Computed values

* bare Ru(0001) slab, reaction Ti(NMe2)4 → Ti(NMe2)3* + NMe2* (Ti(NMe2)4 = tetrakis(dimethylamido)titanium) at a full inhibitor layer of bis(dimethylamino)dimethylsilane (bound by SiMe2(NMe2)2 → SiC6H17N2* + ½ H2; 1.9 per nm²), 1.57 nm² cell, gas at 10 Pa: transition-state theory on r2SCAN+rVV10 (remark: not checked against measurements; a structure isn't fully relaxed; from a constrained structure, not a true saddle; the final products' energy is unknown; the inhibitors move aside, over an unknown barrier; with estimated vibrations) log10 of net reaction events per site per second at 150 °C, disregarding competing reactions -31.5, log10 of net reaction events per site per second at 250 °C, disregarding competing reactions -26.8, log10 of net reaction events per site per second at 350 °C, disregarding competing reactions -23.6
* amorphous Al2O3 with 7.2 OH per nm², reaction CH3O3S* + H2 → MeSO3H + H* at a full inhibitor layer of methanesulfonic acid (bound by MeSO3H + OH* → CH3SO3* + H2O; 3.6 per nm²), 1.11 nm² cell, gas at 10 Pa: transition-state theory on HSE06-D3(BJ)//r2SCAN+rVV10 (remark: r2SCAN+rVV10 missed its lab check on layers' densities and losses; a lower path may exist; one patch of a glass that a learned potential made; the loss may only thin the layer; the reference surface relaxed to a lower form; the slab has a lower form) log10 of net reaction events per site per second at 150 °C, disregarding competing reactions -25.4, log10 of net reaction events per site per second at 250 °C, disregarding competing reactions -19.1, log10 of net reaction events per site per second at 350 °C, disregarding competing reactions -15.0, log10 of net reaction events per site per second at 450 °C, disregarding competing reactions -12.3
* amorphous SiO<sub>2</sub> with 4.1×10¹⁴ OH/cm², reaction O-H* + MoO2Cl2 → O-MoO2Cl* + HCl at a full inhibitor layer of tris(dimethylamino)(methyl)silane (bound by SiMe(NMe2)3 + H* → SiC5H15N2* + C2H7N; 1.4 per nm²), less one molecule per cell,, 1.45 nm² cell, gas at 10 Pa: transition-state theory on rev-vdW-DF2//r2SCAN+rVV10 (remark: not checked against measurements; one patch of a glass that a learned potential made; the slab has a lower form; with estimated vibrations) log10 of net reaction events per site per second at 250 °C, disregarding competing reactions -1.2, log10 of net reaction events per site per second at 400 °C, disregarding competing reactions -1.2, log10 of net reaction events per site per second at 550 °C, disregarding competing reactions -1.1
* bare Mo(110) slab, reaction HfCl4 → HfCl3* + Cl* at a full inhibitor layer of butanal (bound by butanal → C4H7O* + ½ H2; 5.9 per nm²), 1.54 nm² cell, gas at 10 Pa: transition-state theory on rev-vdW-DF2//r2SCAN+rVV10 (remark: not checked against measurements; a product has no bond to the surface, and might desorb; from a constrained structure, not a true saddle; includes a rearrangement of the surface; the product can fall back, so it assumes a further step that takes 1 s; the top may be a constrained point on the way into the layer; with estimated vibrations) log10 of net reaction events per site per second at 150 °C, disregarding competing reactions -7.5, log10 of net reaction events per site per second at 250 °C, disregarding competing reactions -6.3, log10 of net reaction events per site per second at 350 °C, disregarding competing reactions -7.0
* Si0.5Ge0.5(100)-(2×1), with one Cl on each dimer atom, reaction SiH2Cl2 → SiH2Cl* + Cl* (opening one of the surface's Si-Ge bonds), 1.22 nm² cell, gas at 10 Pa: transition-state theory on r2SCAN+rVV10 (remark: this method missed its lab check on sticking probabilities; a lower path may exist; one random arrangement of the alloy; the product can fall back, so it assumes a further step that takes 1 s; with estimated vibrations) log10 of net reaction events per site per second at 150 °C, disregarding competing reactions -28.4, log10 of net reaction events per site per second at 250 °C, disregarding competing reactions -25.5, log10 of net reaction events per site per second at 350 °C, disregarding competing reactions -23.5, log10 of net reaction events per site per second at 450 °C, disregarding competing reactions -22.0
* NH<sub>2</sub>/NH-terminated amorphous Si<sub>3</sub>N<sub>4</sub> (4.3 NH<sub>2</sub>/nm², 4.3 NH/nm²), reaction [C5H7O2]* + Ru(EtCp)(NC4H4) → EtCp* + [C5H7O2]Ru(NC4H4) (Ru(EtCp)(NC4H4) = (ethylcyclopentadienyl)(pyrrolyl)ruthenium) at a full inhibitor layer of acetylacetone (enol) (bound by Hacac + NH2* → C5H7O2* + NH3; 3.4 per nm²), 1.16 nm² cell, gas at 10 Pa: transition-state theory on rev-vdW-DF2//r2SCAN+rVV10 (remark: not checked against measurements; from a constrained structure, not a true saddle; its edge-sharing tetrahedra may be unusually reactive; one patch of a glass that a learned potential made; the final products' energy is unknown; the slab has a lower form; with estimated vibrations) log10 of net reaction events per site per second at 150 °C, disregarding competing reactions -81.4, log10 of net reaction events per site per second at 250 °C, disregarding competing reactions -66.2, log10 of net reaction events per site per second at 350 °C, disregarding competing reactions -55.8
* amorphous HfO<sub>2</sub> with 6.7×10¹⁴ OH/cm², reaction O-H* + Hf(OtBu)4 → O-Hf(OtBu)3* + tBuOH (Hf(OtBu)4 = tetrakis(tert-butoxo)hafnium) at a full inhibitor layer of acetylacetone (enol) (bound by Hacac + OH* → C5H7O2* + H2O; 3.3 per nm²), 1.19 nm² cell, gas at 10 Pa: transition-state theory on ωB97M-V//r2SCAN+rVV10 (remark: not checked against measurements; crowded by its periodic images; from a constrained structure, not a true saddle; one patch of a glass that a learned potential made; the final products' energy is unknown; with estimated vibrations) log10 of net reaction events per site per second at 150 °C, disregarding competing reactions -44.4, log10 of net reaction events per site per second at 250 °C, disregarding competing reactions -37.5, log10 of net reaction events per site per second at 350 °C, disregarding competing reactions -32.8
* bare W(110) slab, reaction Hf(NMe2)4 → C8H23HfN4* + H* (by C-H scission; Hf(NMe2)4 = tetrakis(dimethylamido)hafnium) at a full inhibitor layer of 1,3-diisopropylimidazol-2-ylidene (bound by IiPr → C9H15N2* + ½ H2; 1.3 per nm²), less one molecule per cell,, 1.48 nm² cell, gas at 10 Pa: transition-state theory on r2SCAN+rVV10 (remark: not checked against measurements; an unconfirmed saddle; with estimated vibrations) log10 of net reaction events per site per second at 150 °C, disregarding competing reactions 4.1, log10 of net reaction events per site per second at 250 °C, disregarding competing reactions 4.1, log10 of net reaction events per site per second at 350 °C, disregarding competing reactions 4.0
* bare Cu(111), reaction HfCl4 → HfCl3* + Cl* at a full inhibitor layer of butyl(dimethylamino)dimethylsilane (bound by SiMe2(nBu)(NMe2) → SiC8H20N* + ½ H2; 1.3 per nm²), less one molecule per cell,, 1.48 nm² cell, gas at 10 Pa: transition-state theory on r2SCAN+rVV10 (remark: not checked against measurements; the product can fall back, so it assumes a further step that takes 1 s; with estimated vibrations) log10 of net reaction events per site per second at 150 °C, disregarding competing reactions -0.2, log10 of net reaction events per site per second at 250 °C, disregarding competing reactions -0.1, log10 of net reaction events per site per second at 350 °C, disregarding competing reactions -0.8
* amorphous TiO<sub>2</sub> with 4.1×10¹⁴ OH/cm², reaction C4H10O3P* + H2 → BuPO3H2 + H* at a full inhibitor layer of butylphosphonic acid (bound by BuPO3H2 + OH* → PC4H10O3* + H2O; 3.4 per nm²), 1.46 nm² cell, gas at 10 Pa: transition-state theory on HSE06-D3(BJ)//r2SCAN+rVV10 (remark: r2SCAN+rVV10 missed its lab check on layers' densities and losses; a lower path may exist; no saddle was found; one patch of a glass that a learned potential made; the loss may only thin the layer) log10 of net reaction events per site per second at 150 °C, disregarding competing reactions -29.7, log10 of net reaction events per site per second at 250 °C, disregarding competing reactions -22.0, log10 of net reaction events per site per second at 350 °C, disregarding competing reactions -16.8, log10 of net reaction events per site per second at 450 °C, disregarding competing reactions -13.1
* hydroxylated ZrO<sub>2</sub>(-111) in the monoclinic phase, with 4.5 bridging OH/nm², reaction aniline → NHPh* + H* (by N-H scission), 1.33 nm² cell, gas at 10 Pa: transition-state theory on optB88-vdW//r2SCAN+rVV10 (remark: r2SCAN+rVV10 missed its lab check on sticking probabilities; includes a rearrangement of the surface; the product can fall back, so it assumes a further step that takes 1 s; with estimated vibrations) log10 of net reaction events per site per second at 150 °C, disregarding competing reactions -9.9, log10 of net reaction events per site per second at 250 °C, disregarding competing reactions -8.1, log10 of net reaction events per site per second at 350 °C, disregarding competing reactions -7.9, log10 of net reaction events per site per second at 450 °C, disregarding competing reactions -8.8
* bare TiN(100) surface, reaction MoCp2H2 → MoH2(C5H5)* + C5H5* (MoCp2H2 = bis(cyclopentadienyl)dihydridomolybdenum) at a full inhibitor layer of butanethiol (bound by BuSH → C4H9S* + ½ H2; 5.6 per nm²), less one molecule per cell,, 1.78 nm² cell, gas at 10 Pa: transition-state theory on r2SCAN+rVV10 (remark: not checked against measurements; from a constrained structure, not a true saddle; the final products' energy is unknown; the inhibitors move aside, over an unknown barrier; the reference layer relaxed to a lower form; with estimated vibrations) log10 of net reaction events per site per second at 150 °C, disregarding competing reactions -37.8, log10 of net reaction events per site per second at 250 °C, disregarding competing reactions -30.7, log10 of net reaction events per site per second at 350 °C, disregarding competing reactions -25.9
* amorphous Ta<sub>2</sub>O<sub>5</sub> with 4.7×10¹⁴ OH/cm², reaction C4H9S* + H2O → BuSH + OH* at a full inhibitor layer of butanethiol (bound by BuSH + OH* → C4H9S* + H2O; 3.1 per nm²), 1.27 nm² cell, gas at 10 Pa: transition-state theory on optB88-vdW//r2SCAN+rVV10 (remark: r2SCAN+rVV10 missed its lab check on layers' densities and losses; one patch of a glass that a learned potential made; the slab has a lower form) log10 of net reaction events per site per second at 150 °C, disregarding competing reactions 4.2, log10 of net reaction events per site per second at 250 °C, disregarding competing reactions 3.7, log10 of net reaction events per site per second at 350 °C, disregarding competing reactions 3.3, log10 of net reaction events per site per second at 450 °C, disregarding competing reactions 3.0
* amorphous WO<sub>3</sub> with an OH density of 4.1 nm⁻², as a model of native W oxide, reaction O-H* + Hf(NMe2)4 → O-Hf(NMe2)3* + HNMe2 (Hf(NMe2)4 = tetrakis(dimethylamido)hafnium) at a full inhibitor layer of (dimethylamino)trimethylsilane (bound by SiMe3(NMe2) + H* → SiC3H9* + C2H7N; 2.7 per nm²), 1.46 nm² cell, gas at 10 Pa: transition-state theory on r2SCAN+rVV10 (remark: not checked against measurements; a surface atom is drawn up, over an unknown barrier; from a constrained structure, not a true saddle; one patch of a glass that a learned potential made; the true top may be higher; with estimated vibrations) log10 of net reaction events per site per second at 150 °C, disregarding competing reactions -38.0, log10 of net reaction events per site per second at 250 °C, disregarding competing reactions -31.8, log10 of net reaction events per site per second at 350 °C, disregarding competing reactions -27.5